First-principles data

| Compound | Case | Functional | Remark | Initial-state In 1s binding-energy shift (relative to its element's mean in the defect-free film) [eV] | Initial-state In 1s binding-energy shift (relative to the same atom without the defect) [eV] |
|---|---|---|---|---|---|
| a-InZnO (In:Zn = 2:1) | In atom (bonded to 4 O; to 5 O without the defect; 2.29 Å from the defect) at an O vacancy holding one H (charge +1; as H on metal; the missing O was bonded to 3 In and 1 Zn; nearest metals In at 1.9 Å, In at 2.3 Å, In at 2.3 Å, Zn at 2.7 Å and In at 3.3 Å) | r2SCAN meta-GGA | not checked against measurements; a learned potential made the glass; without the cell's charged background, about 0.2 eV higher per unit of positive charge; with the core hole its sign may differ | -0.10 | 0.26 |
| amorphous In-Ga-Zn oxide (In:Ga:Zn = 3:2:1) | In atom (bonded to 6 O; 3.22 Å from the defect) at an O vacancy holding one H (charge -1; as H on metal; the missing O was bonded to 2 In and 1 Ga; nearest metals Ga at 1.7 Å, In at 1.8 Å, In at 2.2 Å, Ga at 3.1 Å and Ga at 3.4 Å) | r2SCAN meta-GGA | not checked against measurements; a learned potential made the glass; it may ionize in a larger cell; metals trap two of the electrons, and in HSE06 such forms are almost never as stable as charge +1; without the cell's charged background, about 0.2 eV higher per unit of positive charge; with the core hole its sign may differ | -0.53 | -0.12 |